{"formula": "D019 yttrium trialuminide", "case": "Sn-for-Al substitution (Sn_{Al}), on 1 of 18 sublattice sites", "xc": "MACE-MPA-0 (machine-learned potential)", "substitution energy [eV]": 0.33}